First-principles data

Within DD-PBE0 on HSE06 geometries, Mg on Ga's site next to a vacancy of P in zinc-blende GaP (F-43m) (charge -1, spin 1/2, about Cs symmetry, nucleus: Ga with 4 P at 2.35 to 2.36 Å, 3.95 Å from the atom with the most spin, mean of 2 alike) (remark: the isotropic part lacks core polarization) is found to have a gallium-69 contact hyperfine constant of 123 MHz and a Ga-69 dipolar hyperfine constant A_dip (A∥ = A_iso + 2A_dip) of 5.98 MHz.

Ga on As's site next to N on As's site in zinc-blende GaAs (F-43m) (charge -1, spin 1/2, about C1 symmetry, nucleus: Ga with 1 N at 2.07 Å, 1 Ga at 2.43 Å and 2 As at 2.56 to 2.59 Å, 2.43 Å from the atom with the most spin) was studied in HSE (remark: the isotropic part lacks core polarization), where its gallium-69 contact hyperfine constant equals 76.6 MHz and its Ga-69 dipolar hyperfine constant A_dip (A∥ = A_iso + 2A_dip) equals 11.1 MHz.

Au at the Ga position (AuGa) in beta-gallium sesquioxide (C2/m) (charge +1, spin 1/2, on the Ga site with 6 O at a mean 2.00 Å, about C1 symmetry, nucleus: Ga with 6 O at 1.91 to 2.19 Å, 3.17 Å from the atom with the most spin) was studied in r2SCAN on HSE06 geometries (remark: the isotropic part lacks core polarization; in a test radical the isotropic part was over 25% off the all-electron value), where its gallium-69 contact hyperfine constant equals -23.2 MHz and its Ga-69 dipolar hyperfine constant A_dip (A∥ = A_iso + 2A_dip) equals 0.31 MHz.

Within PBEsol on HSE06 geometries, the As-As pair (AsN–AsN) in hexagonal gallium mononitride (charge +1, spin 1/2, about Cs symmetry, nucleus: Ga with 3 N at 1.92 to 1.93 Å and 1 As at 2.28 Å, 2.28 Å from the atom with the most spin, mean of 2 alike) (remark: the isotropic part lacks core polarization) is found to have a gallium-69 contact hyperfine constant of -18.9 MHz and a Ga-69 dipolar hyperfine constant A_dip (A∥ = A_iso + 2A_dip) of -1.01 MHz.